* a-InGaZnO4, In atom (bonded to 5 O; 2.96 Å from the defect) at an O vacancy holding two H (charge +2; as one H on metal and a hydroxyl; the missing O was bonded to 1 In, 1 Ga and 1 Zn; nearest metals Zn at 1.9 Å, Ga at 2.0 Å, In at 2.5 Å, Ga at 2.7 Å and Ga at 3.1 Å): HSE06 on r2SCAN geometries (remark: such values missed their lab check, which had only other elements; a learned potential made the glass) ¹¹⁵In NMR quadrupolar coupling parameter C_Q 183 MHz